Simulation summary

1. BaSrSbI (R3m): r²SCAN θD from the mean sound velocity 160.5 K
2. ordered Cd₀.₄Hg₀.₂Zn₀.₄Te (R3m), R3m-type order, 30% pairs of dissimilar atoms: PET-OMat-S (machine-learned potential) θD from the mean sound velocity 167.2 K
3. CaScS₂ (R-3m): HSE12s θD from the mean sound velocity 525.9 K
4. ZnPb₂SnS₄ (C2/m): r²SCAN (remark: doubtful: it relaxed to a cell whose proportions differ from the given one's by over 8%) θD from the mean sound velocity 201.5 K
5. MoFeIr₂ (P4/mmm): r²SCAN θD from the mean sound velocity 494.3 K
6. ScSb₂O₄Cl (P4/mmm): r²SCAN θD from the mean sound velocity 419.4 K
7. Zn₃GeS₂Se₂ (Cmmm): GGA-PBEsol θD from the mean sound velocity 349.2 K
8. hafnium monosulfide (P6₃/mmc): LDA θD from the mean sound velocity 413.6 K
9. Pt2PbSn (Fdd2): GGA-PBEsol θD from the mean sound velocity 202.9 K
10. Sc3Au2Zn2In2 (Cm), on the lattice of Sc3Au2Al2Zn2: GGA-PBEsol θD from the mean sound velocity 310.5 K
11. CaLa2SiO6 (R-3): r²SCAN θD from the mean sound velocity 469.2 K
12. Cs₂NiIClBr₂ (Pm), same cell size and shape as Cs₂PtIClBr₂: r²SCAN θD from the mean sound velocity 117.7 K